Relaxed structures from a DFT study of these cases:
- a regular Si-Si bond with added Cl near the interface of nitrided SiO2 on Si(001)
- a regular Si-Si bond near the interface of nitrided SiO2 on Si(001)

They can include metastable forms and reference structures, such as a clean host or a free molecule. Learned potentials proposed many of the starting structures, and made any amorphous part.

A periodic cell (ClH5N9O79Si169, charge +1), relaxed in HSE06:
263
Lattice="12.1738 0 0 0 12.1738 0 0.1774 0.0424 29.7856" pbc="T T T"
O 0.747 5.759 0.161
O 4.882 9.835 0.194
O 7.218 2.589 0.339
Si 1.612 0.297 0.382
Si 10.701 11.74 0.351
Si 8.763 3.055 0.573
Si 4.035 5.383 0.571
Si 10.778 7.882 0.621
Si 6.371 10.37 0.63
Si 5.782 1.913 0.677
O 1.304 3.408 0.665
Si 3.434 9.273 0.74
Si 8.505 6.993 0.751
Si 0.083 6.338 1.579
Si 9.798 1.27 1.75
Si 1.42 2.208 1.767
Si 10.949 9.884 1.818
Si 4.863 3.665 1.912
Si 8.623 4.964 1.907
Si 3.768 7.287 1.895
Si 7.361 8.645 1.914
Si 6.105 0.038 2.017
Si 2.424 10.934 1.968
Si 11.65 1.843 3.112
Si 10.575 5.435 3.101
Si 1.85 6.755 3.136
Si 8.035 0.615 3.221
Si 6.747 4.32 3.204
Si 5.573 7.914 3.25
Si 3.092 2.969 3.259
Si 9.178 9.284 3.252
Si 0.604 10.301 3.25
Si 4.241 11.638 3.303
Si 9.873 7.323 4.442
Si 0.046 0.025 4.529
Si 7.391 2.471 4.531
Si 11.073 3.646 4.532
Si 2.444 4.881 4.488
Si 6.163 6.101 4.602
Si 1.262 8.506 4.59
Si 4.909 9.758 4.566
Si 3.711 1.243 4.688
Si 8.588 11.027 4.661
Si 1.847 0.623 5.946
Si 5.587 1.851 5.937
Si 9.22 3.073 5.884
Si 0.684 4.269 5.916
Si 4.285 5.484 5.876
Si 8.047 6.712 5.859
Si 11.616 7.911 5.918
Si 3.1 9.131 5.922
Si 6.732 10.377 5.933
Si 10.442 11.609 5.954
Si 7.395 8.525 7.231
Si 6.155 0.022 7.298
Si 9.821 1.264 7.277
Si 1.285 2.463 7.297
Si 4.928 3.677 7.256
Si 8.614 4.896 7.253
Si 0.064 6.091 7.271
Si 3.708 7.298 7.265
Si 11.035 9.749 7.274
Si 2.491 10.963 7.266
Si 8.001 0.623 8.622
Si 11.633 1.867 8.645
Si 3.127 3.059 8.644
Si 6.759 4.289 8.595
Si 10.424 5.497 8.631
Si 1.892 6.691 8.635
Si 5.564 7.905 8.588
Si 9.196 9.141 8.613
Si 0.693 10.341 8.627
Si 4.312 11.583 8.624
Si 7.385 2.458 9.948
Si 4.939 9.736 9.939
Si 3.726 1.228 9.998
Si 11.044 3.694 10
Si 2.529 4.886 10.017
Si 6.142 6.093 9.974
Si 9.793 7.318 9.982
Si 1.29 8.518 9.987
Si 8.595 10.962 9.97
Si 0.088 12.184 9.952
Si 1.888 0.614 11.34
Si 5.585 1.825 11.318
Si 9.2 3.093 11.311
Si 7.963 6.67 11.326
Si 11.621 7.939 11.328
Si 3.139 9.099 11.322
Si 6.752 10.346 11.302
Si 10.447 11.562 11.292
Si 0.7 4.28 11.367
Si 4.345 5.525 11.399
Si 9.867 1.248 12.581
Si 7.287 8.484 12.633
Si 2.519 10.926 12.639
Si 1.322 2.44 12.721
Si 5.026 3.659 12.67
Si 8.594 4.874 12.727
Si 0.082 6.133 12.682
Si 11.001 9.761 12.693
Si 6.178 12.164 12.68
Si 3.714 7.354 12.807
Si 8.092 0.631 13.928
Si 9.1 9.089 13.933
Si 11.597 1.873 14.036
Si 3.22 3.052 13.997
Si 10.452 5.513 14.027
Si 0.709 10.3 14.02
Si 4.314 11.54 14.01
Si 6.803 4.231 14.125
Si 1.821 6.753 14.126
Si 5.568 7.955 14.17
Si 8.438 10.917 15.248
Si 0.256 0.043 15.266
Si 3.827 1.219 15.344
Si 2.559 4.857 15.317
Si 9.762 7.321 15.335
Si 7.476 2.337 15.397
Si 11.082 3.743 15.418
Si 6.166 6.042 15.493
Si 4.927 9.848 15.53
Si 1.143 8.562 15.571
H 11.358 11.508 16.218
Si 5.801 1.248 16.615
Si 0.932 3.876 16.64
Si 1.943 0.91 16.693
Si 9.343 2.905 16.731
Si 4.166 5.831 16.715
Si 7.924 6.978 16.715
Si 10.161 10.448 16.74
Si 6.566 11.165 16.69
Si 11.262 8.297 16.837
Si 3.148 8.891 16.799
O 3.668 7.359 16.993
O 7.274 8.506 17.019
O 1.452 2.401 17.162
Cl 10.667 1.484 17.509
O 0.75 4.845 17.921
H 5.595 1.785 17.986
O 2.254 12.12 17.974
O 8.751 3.522 18.14
O 4.208 5.178 18.209
N 9.864 10.911 18.347
N 2.982 9.488 18.439
N 7.132 10.797 18.354
Si 7.013 9.083 18.531
O 0.371 10.412 18.481
Si 1.925 10.783 18.835
Si 8.373 6.647 19.012
O 5.529 8.719 19.003
O 8.256 1.113 19.139
Si 8.437 11.642 19.093
Si 11.137 7.469 19.256
O 8.076 8.234 19.431
Si 11.188 10.451 19.371
Si 8.314 2.72 19.507
Si 0.822 5.212 19.485
O 7.143 5.746 19.517
N 9.925 6.195 19.646
O 0.4 6.783 19.596
Si 4.041 8.736 19.608
Si 3.783 5.594 19.726
O 3.681 7.195 19.936
O 6.836 3.209 19.993
O 2.311 4.99 20.059
O 11.856 4.34 20.228
N 10.975 8.934 20.195
O 1.968 11.061 20.419
O 11.239 11.692 20.408
Si 6.511 4.701 20.572
Si 10.349 4.781 20.676
O 4.917 4.929 20.67
O 8.647 11.245 20.652
N 9.365 3.29 20.776
O 4.02 9.619 20.968
Si 10.001 11.676 21.464
Si 2.904 10.581 21.653
O 7.307 5.02 21.947
Si 10.698 8.971 21.914
O 9.819 0.911 22.121
O 10.504 5.33 22.207
Si 9.279 2.408 22.313
O 3.473 11.932 22.315
O 9.398 8.143 22.359
O 10.398 10.482 22.445
O 11.999 8.475 22.721
O 2.127 9.709 22.751
O 7.815 2.238 23.022
O 5.831 0.492 23.107
O 10.347 3.03 23.33
Si 6.999 5.652 23.405
Si 10.975 4.498 23.523
O 5.407 5.5 23.468
Si 4.294 0.305 23.583
O 0.405 4.431 23.621
O 7.345 7.226 23.571
Si 0.953 9.132 23.68
Si 8.655 8.159 23.81
Si 6.969 1.231 23.995
O 2.868 5.264 24.035
O 3.836 1.755 24.172
O 8.332 9.662 24.343
O 7.764 4.795 24.545
O 7.926 0.096 24.58
O 0.39 10.32 24.6
Si 1.546 4.649 24.735
Si 4.349 5.429 24.655
O 1.458 7.952 24.653
H 9.525 7.515 24.784
O 4.133 11.378 24.756
O 10.339 5.065 24.887
O 10.274 11.421 25.098
O 6.167 1.964 25.235
Si 8.711 11.007 25.182
Si 4.609 2.456 25.446
O 4.635 4.075 25.494
O 4.541 6.78 25.518
O 1.867 3.31 25.57
Si 8.957 4.661 25.641
Si 11.654 10.933 25.771
O 1.051 5.664 25.863
O 5.343 9.388 25.915
Si 0.888 7.238 25.99
O 11.493 7.474 26.238
Si 4.337 10.645 26.166
O 9.053 3.171 26.264
Si 5.261 7.862 26.486
O 0.324 12.084 26.513
O 2.965 9.988 26.74
O 8.349 10.793 26.736
O 8.707 5.675 26.848
O 6.74 7.383 26.84
N 3.764 2.054 26.912
O 11.264 9.896 26.938
Si 2.285 2.946 27.093
O 1.689 7.759 27.276
O 9.215 8.212 27.293
O 4.824 11.751 27.26
Si 10.812 8.419 27.351
O 10.795 1.533 27.505
Si 8.15 7.021 27.513
Si 9.389 2.299 27.598
Si 12.232 0.873 27.787
H 7.266 1.372 27.789
O 1.153 2.035 27.755
O 4.286 7.94 27.777
Si 2.861 8.724 27.758
N 8.231 1.078 27.863
Si 4.2 0.855 28.061
O 2.339 4.253 28.072
Si 8.44 11.582 28.147
O 11.345 8.093 28.824
O 9.52 3.339 28.85
O 9.86 11.363 28.917
O 2.944 0.431 28.992
O 5.341 1.484 29.021
O 7.958 6.779 29.083
O 7.304 10.885 29.06
H 5.119 5.63 29.2
O 2.573 9.178 29.265
N 0.208 0.13 29.365
Si 2.093 4.699 29.627

A periodic cell (ClH5N9O79Si169, net moment 1 μB), relaxed in HSE06:
263
Lattice="12.1738 0 0 0 12.1738 0 0.1774 0.0424 29.7856" pbc="T T T"
O 0.742 5.752 0.159
O 4.877 9.83 0.187
O 7.218 2.588 0.338
Si 10.703 11.728 0.344
Si 1.613 0.292 0.377
Si 8.766 3.045 0.575
Si 4.026 5.373 0.576
Si 10.77 7.879 0.614
Si 6.369 10.359 0.627
Si 5.784 1.911 0.68
O 1.29 3.399 0.667
Si 8.499 6.986 0.749
Si 3.427 9.269 0.728
Si 0.076 6.337 1.577
Si 9.798 1.258 1.75
Si 1.414 2.2 1.771
Si 10.947 9.879 1.819
Si 4.86 3.66 1.92
Si 8.618 4.958 1.907
Si 3.759 7.285 1.891
Si 7.355 8.638 1.916
Si 6.106 0.033 2.015
Si 2.425 10.931 1.966
Si 11.646 1.84 3.118
Si 10.566 5.44 3.105
Si 1.843 6.755 3.137
Si 8.031 0.614 3.227
Si 6.743 4.321 3.212
Si 3.086 2.966 3.266
Si 5.563 7.914 3.253
Si 9.171 9.285 3.253
Si 0.603 10.301 3.251
Si 4.241 11.639 3.306
Si 0.044 0.023 4.538
Si 7.387 2.473 4.541
Si 11.066 3.649 4.535
Si 2.438 4.883 4.495
Si 9.864 7.329 4.451
Si 6.155 6.104 4.611
Si 1.26 8.508 4.594
Si 4.905 9.759 4.573
Si 3.708 1.242 4.699
Si 8.585 11.027 4.667
Si 9.216 3.081 5.896
Si 0.673 4.277 5.922
Si 4.277 5.488 5.888
Si 8.035 6.725 5.873
Si 11.61 7.919 5.922
Si 3.096 9.135 5.931
Si 6.729 10.381 5.943
Si 1.844 0.62 5.961
Si 5.584 1.86 5.954
Si 10.438 11.613 5.964
Si 6.152 0.026 7.309
Si 9.818 1.271 7.287
Si 1.274 2.469 7.299
Si 4.926 3.69 7.279
Si 8.613 4.911 7.264
Si 0.056 6.104 7.279
Si 3.702 7.304 7.279
Si 7.383 8.537 7.255
Si 11.033 9.754 7.286
Si 2.484 10.958 7.288
Si 7.998 0.631 8.634
Si 6.763 4.316 8.618
Si 10.42 5.517 8.648
Si 1.88 6.71 8.645
Si 5.548 7.919 8.617
Si 9.197 9.15 8.629
Si 4.312 11.586 8.639
Si 11.63 1.872 8.659
Si 3.107 3.07 8.65
Si 0.682 10.34 8.656
Si 0.08 0.017 9.976
Si 3.699 1.233 9.994
Si 7.383 2.474 9.954
Si 11.044 3.709 10.005
Si 2.517 4.907 10.019
Si 6.163 6.126 10.014
Si 9.8 7.339 10.014
Si 1.273 8.517 10.029
Si 4.913 9.745 9.981
Si 8.6 10.97 9.985
Si 5.552 1.856 11.292
Si 9.204 3.1 11.315
Si 6.758 10.342 11.311
Si 10.441 11.573 11.324
Si 1.882 0.615 11.366
Si 0.697 4.296 11.377
Si 4.337 5.553 11.39
Si 7.988 6.718 11.389
Si 11.612 7.938 11.396
Si 3.094 9.143 11.382
Si 9.866 1.267 12.603
Si 6.127 12.176 12.612
Si 1.327 2.458 12.714
Si 4.995 3.685 12.657
Si 8.606 4.875 12.741
Si 12.229 6.106 12.745
Si 7.351 8.552 12.728
Si 11.014 9.785 12.75
Si 2.428 10.95 12.749
Si 3.728 7.377 12.805
Si 8.011 0.652 13.849
Si 11.653 1.842 14.032
Si 3.212 3.067 14.007
Si 4.316 11.542 13.992
Si 6.775 4.256 14.089
Si 10.437 5.42 14.124
Si 1.843 6.772 14.114
Si 9.181 9.171 14.078
Si 5.584 7.977 14.184
Si 0.605 10.373 14.208
Si 3.817 1.204 15.317
Si 7.406 2.355 15.319
Si 2.542 4.889 15.32
Si 8.525 11.095 15.276
Si 9.798 7.292 15.369
Si 12.201 0.102 15.523
Si 11.063 3.579 15.502
Si 6.173 6.046 15.483
Si 4.985 9.884 15.527
Si 1.186 8.537 15.594
Si 5.782 1.264 16.591
Si 1.945 0.922 16.67
Si 9.302 2.507 16.67
Si 0.944 3.884 16.67
Si 4.175 5.84 16.709
Si 7.934 6.973 16.712
Si 6.649 11.214 16.686
Si 3.199 8.91 16.795
Si 11.379 8.083 16.88
H 10.791 9.452 16.94
O 3.729 7.381 17.001
O 7.236 8.477 17.011
O 1.676 2.482 17.111
Si 10.49 0.432 17.164
H 5.591 1.842 17.947
O 0.757 4.849 17.964
O 2.329 12.14 17.951
O 8.862 3.306 18.074
O 4.214 5.185 18.205
N 9.957 11.322 18.241
N 7.183 10.786 18.343
N 3.008 9.501 18.435
O 0.406 10.458 18.408
Si 7.029 9.083 18.517
Cl 11.542 1.658 18.581
Si 1.951 10.812 18.802
Si 8.402 6.656 19.004
O 5.555 8.738 19.035
Si 8.46 11.664 19.077
O 8.199 1.1 19.229
Si 11.176 7.432 19.226
Si 11.182 10.518 19.229
O 8.107 8.242 19.408
Si 8.342 2.705 19.491
Si 0.843 5.205 19.533
O 7.159 5.778 19.52
Si 4.056 8.746 19.606
Si 3.8 5.6 19.723
N 9.943 6.177 19.651
O 0.42 6.771 19.695
O 6.866 3.244 19.937
O 3.694 7.202 19.933
O 2.341 4.982 20.084
N 10.923 8.967 20.05
O 11.882 4.341 20.293
O 1.987 11.077 20.392
O 11.323 11.585 20.45
Si 6.533 4.713 20.55
O 8.711 11.158 20.598
Si 10.358 4.779 20.688
O 4.94 4.939 20.665
N 9.37 3.295 20.776
O 4.022 9.619 20.975
Si 10.038 11.634 21.43
Si 2.9 10.589 21.631
Si 10.683 8.984 21.793
O 7.319 5.001 21.939
O 9.817 0.882 22.059
O 10.482 5.316 22.233
Si 9.301 2.383 22.286
O 9.398 8.134 22.269
O 3.465 11.936 22.313
O 10.37 10.448 22.445
O 12.006 8.486 22.581
O 2.121 9.724 22.738
O 7.847 2.215 23.024
O 5.829 0.509 23.078
O 10.38 2.985 23.312
Si 7.024 5.636 23.393
Si 10.976 4.465 23.523
O 5.428 5.514 23.467
Si 4.299 0.31 23.567
O 0.409 4.426 23.624
O 7.402 7.199 23.57
Si 0.912 9.125 23.604
Si 8.711 8.146 23.747
Si 6.976 1.22 23.979
O 2.883 5.247 24.013
O 3.838 1.756 24.168
O 8.359 9.628 24.329
O 7.767 4.763 24.539
O 0.342 10.295 24.548
O 7.893 0.056 24.571
Si 4.359 5.426 24.64
O 1.384 7.933 24.586
Si 1.56 4.646 24.723
H 9.63 7.516 24.688
O 4.166 11.386 24.75
O 10.344 5.011 24.901
O 10.258 11.435 25.092
O 6.174 1.956 25.221
Si 8.706 10.981 25.165
Si 4.619 2.454 25.436
O 4.648 4.074 25.484
O 4.526 6.78 25.506
O 1.877 3.308 25.563
Si 8.952 4.628 25.64
Si 11.636 10.913 25.739
O 1.093 5.669 25.857
O 5.351 9.383 25.916
Si 0.873 7.238 25.955
O 11.478 7.422 26.243
Si 4.356 10.652 26.158
O 9.037 3.141 26.271
Si 5.251 7.855 26.478
O 0.319 12.046 26.499
O 2.976 10.01 26.729
O 8.348 10.77 26.725
O 8.691 5.648 26.843
O 6.721 7.356 26.845
N 3.774 2.052 26.906
O 11.246 9.862 26.893
Si 2.287 2.933 27.084
O 1.671 7.805 27.224
O 9.2 8.185 27.269
Si 10.797 8.392 27.332
O 4.84 11.754 27.26
O 10.797 1.509 27.495
Si 8.137 6.997 27.504
Si 9.389 2.273 27.6
O 1.156 2.007 27.725
Si 2.852 8.741 27.736
Si 12.234 0.845 27.768
H 7.268 1.346 27.796
O 4.266 7.939 27.762
N 8.233 1.052 27.87
Si 4.207 0.856 28.058
O 2.328 4.232 28.076
Si 8.444 11.554 28.138
O 11.326 8.096 28.814
O 9.528 3.314 28.852
O 9.867 11.34 28.907
O 2.949 0.433 28.988
O 5.343 1.487 29.022
O 7.956 6.767 29.078
O 7.31 10.858 29.056
H 5.106 5.62 29.2
O 2.567 9.18 29.25
N 0.212 0.116 29.354
Si 2.085 4.687 29.629

A periodic cell (ClH5N9O79Si169, charge -1), relaxed in HSE06:
263
Lattice="12.1738 0 0 0 12.1738 0 0.1774 0.0424 29.7856" pbc="T T T"
O 0.74 5.75 0.159
O 4.879 9.831 0.188
O 7.219 2.59 0.336
Si 10.704 11.729 0.346
Si 1.616 0.294 0.379
Si 8.767 3.044 0.579
Si 4.024 5.371 0.579
Si 10.771 7.881 0.617
Si 6.372 10.359 0.627
Si 5.784 1.913 0.681
O 1.289 3.397 0.668
Si 3.428 9.272 0.731
Si 8.5 6.988 0.753
Si 0.075 6.336 1.579
Si 9.797 1.257 1.754
Si 1.414 2.199 1.774
Si 10.948 9.879 1.821
Si 4.86 3.659 1.924
Si 8.618 4.958 1.909
Si 3.758 7.286 1.892
Si 7.355 8.638 1.92
Si 6.107 0.032 2.015
Si 2.426 10.932 1.969
Si 11.647 1.836 3.122
Si 10.567 5.437 3.106
Si 1.843 6.752 3.139
Si 8.031 0.61 3.231
Si 6.744 4.319 3.215
Si 3.086 2.963 3.27
Si 5.562 7.912 3.256
Si 9.173 9.283 3.257
Si 0.604 10.299 3.255
Si 4.244 11.637 3.31
Si 0.044 0.019 4.543
Si 7.387 2.469 4.546
Si 11.065 3.646 4.537
Si 2.437 4.879 4.498
Si 9.865 7.325 4.454
Si 6.155 6.101 4.614
Si 1.259 8.504 4.598
Si 4.905 9.756 4.578
Si 3.708 1.238 4.703
Si 8.585 11.023 4.673
Si 9.216 3.076 5.901
Si 0.672 4.272 5.925
Si 4.278 5.483 5.891
Si 8.037 6.718 5.877
Si 11.61 7.913 5.927
Si 3.096 9.129 5.936
Si 6.73 10.374 5.948
Si 1.844 0.614 5.966
Si 5.584 1.854 5.959
Si 10.438 11.607 5.971
Si 6.153 0.018 7.314
Si 9.816 1.264 7.294
Si 1.271 2.463 7.303
Si 4.925 3.684 7.283
Si 8.612 4.905 7.27
Si 0.055 6.096 7.285
Si 3.702 7.297 7.284
Si 7.385 8.528 7.261
Si 11.031 9.747 7.293
Si 2.482 10.951 7.295
Si 7.996 0.623 8.643
Si 6.763 4.306 8.624
Si 5.55 7.907 8.621
Si 9.196 9.142 8.638
Si 4.312 11.577 8.643
Si 11.629 1.864 8.665
Si 3.105 3.064 8.653
Si 10.419 5.508 8.656
Si 1.88 6.7 8.652
Si 0.68 10.332 8.664
Si 3.699 1.227 9.993
Si 7.381 2.465 9.966
Si 11.04 3.699 10.014
Si 2.517 4.897 10.028
Si 6.162 6.113 10.021
Si 9.798 7.329 10.024
Si 1.271 8.505 10.035
Si 4.917 9.732 9.983
Si 8.598 10.962 9.996
Si 0.075 12.182 9.984
Si 5.544 1.849 11.298
Si 9.204 3.085 11.329
Si 6.753 10.335 11.32
Si 10.439 11.566 11.337
Si 1.885 0.605 11.365
Si 0.695 4.282 11.385
Si 4.339 5.533 11.403
Si 7.984 6.702 11.397
Si 11.612 7.927 11.407
Si 3.099 9.125 11.38
Si 9.853 1.252 12.627
Si 6.125 12.177 12.618
Si 1.327 2.443 12.718
Si 5 3.671 12.681
Si 7.352 8.538 12.73
Si 2.437 10.934 12.736
Si 8.597 4.86 12.754
Si 12.225 6.089 12.756
Si 3.727 7.36 12.811
Si 11.015 9.775 12.761
Si 7.982 0.658 13.866
Si 11.661 1.819 14.041
Si 3.204 3.054 14.021
Si 4.308 11.537 13.992
Si 6.789 4.213 14.119
Si 10.436 5.388 14.134
Si 1.845 6.747 14.124
Si 9.168 9.164 14.078
Si 5.582 7.965 14.187
Si 0.625 10.379 14.196
Si 3.803 1.189 15.332
Si 2.528 4.867 15.349
Si 8.55 11.1 15.29
Si 7.506 2.362 15.39
Si 9.798 7.277 15.36
Si 12.194 0.075 15.542
Si 11.073 3.547 15.517
Si 6.176 6.03 15.48
Si 4.975 9.877 15.528
Si 1.19 8.532 15.579
Si 5.799 1.274 16.569
Si 1.925 0.919 16.703
Si 0.923 3.859 16.712
Si 4.177 5.831 16.709
Si 7.935 6.965 16.708
Si 6.636 11.212 16.66
Si 10.106 12.172 16.685
Si 9.475 2.384 16.797
Si 3.196 8.901 16.788
Si 11.383 8.08 16.862
H 10.804 9.451 16.903
O 3.729 7.374 17.004
O 7.243 8.472 17.002
O 1.701 2.48 17.147
H 5.575 1.803 17.941
O 8.763 3.282 18.044
O 0.763 4.864 17.983
O 2.342 12.151 17.985
O 4.228 5.189 18.212
N 9.943 11.293 18.215
N 7.181 10.795 18.329
Cl 11.312 1.999 18.433
N 3.014 9.501 18.43
O 0.419 10.463 18.381
Si 7.041 9.093 18.501
Si 1.955 10.809 18.801
Si 8.413 6.663 18.999
O 5.568 8.741 19.028
Si 8.471 11.664 19.066
Si 11.193 7.464 19.217
Si 11.188 10.57 19.185
O 8.189 1.09 19.271
O 8.114 8.25 19.398
Si 8.336 2.701 19.488
Si 0.851 5.231 19.547
O 7.183 5.777 19.534
Si 4.07 8.752 19.595
Si 3.812 5.61 19.726
N 9.959 6.203 19.653
O 0.439 6.805 19.686
O 3.709 7.211 19.936
O 6.862 3.238 19.972
N 10.952 9.007 20.034
O 2.352 5.004 20.098
O 11.904 4.402 20.359
O 1.978 11.053 20.399
O 11.336 11.659 20.391
Si 6.543 4.715 20.557
O 8.744 11.152 20.587
Si 10.36 4.804 20.692
O 4.951 4.956 20.675
N 9.364 3.325 20.776
O 4.037 9.622 20.971
Si 10.07 11.672 21.392
Si 2.908 10.581 21.627
Si 10.71 9.025 21.765
O 7.318 5.01 21.955
O 9.814 0.902 22.052
O 10.449 5.341 22.249
O 9.409 8.194 22.245
Si 9.305 2.405 22.271
O 3.472 11.932 22.311
O 10.439 10.498 22.415
O 12.012 8.495 22.579
O 2.141 9.721 22.751
O 7.853 2.232 23.027
O 5.838 0.514 23.079
O 10.379 2.999 23.312
Si 7.034 5.657 23.398
Si 10.965 4.482 23.522
O 5.435 5.56 23.482
Si 4.306 0.311 23.56
O 0.4 4.451 23.629
O 7.436 7.215 23.572
Si 0.919 9.127 23.599
Si 8.74 8.175 23.725
Si 6.985 1.235 23.973
O 2.883 5.256 24.012
O 3.839 1.756 24.163
O 8.372 9.65 24.321
O 7.899 0.075 24.581
O 7.759 4.779 24.555
Si 4.358 5.439 24.642
O 1.384 7.933 24.587
O 0.354 10.295 24.555
Si 1.558 4.657 24.721
H 9.674 7.554 24.658
O 4.176 11.391 24.75
O 10.342 5.016 24.912
O 10.27 11.448 25.094
O 6.176 1.966 25.218
Si 8.716 10.998 25.16
Si 4.62 2.458 25.428
O 4.647 4.079 25.474
O 4.51 6.783 25.529
O 1.875 3.315 25.558
Si 8.949 4.634 25.646
Si 11.644 10.915 25.737
O 1.104 5.675 25.867
O 5.352 9.386 25.921
Si 0.877 7.243 25.957
O 11.481 7.42 26.25
Si 4.36 10.658 26.158
O 9.032 3.145 26.278
Si 5.249 7.859 26.487
O 0.325 12.045 26.505
O 2.98 10.019 26.731
O 8.357 10.777 26.721
N 3.774 2.058 26.901
O 8.693 5.649 26.855
O 6.718 7.357 26.85
O 11.245 9.863 26.89
Si 2.286 2.938 27.079
O 1.672 7.816 27.226
O 9.2 8.188 27.266
Si 10.796 8.395 27.331
O 4.843 11.76 27.261
O 10.798 1.51 27.494
Si 8.137 7 27.507
Si 9.39 2.274 27.602
O 1.155 2.011 27.72
Si 2.853 8.752 27.74
Si 12.235 0.847 27.769
H 7.27 1.346 27.797
O 4.268 7.952 27.774
N 8.235 1.053 27.875
Si 4.207 0.863 28.055
O 2.329 4.232 28.076
Si 8.447 11.554 28.137
O 11.322 8.101 28.816
O 9.533 3.312 28.856
O 9.87 11.341 28.908
O 2.949 0.439 28.987
O 5.342 1.494 29.021
O 7.955 6.777 29.082
O 7.313 10.854 29.053
H 5.101 5.614 29.2
O 2.564 9.192 29.253
N 0.213 0.119 29.355
Si 2.084 4.685 29.63
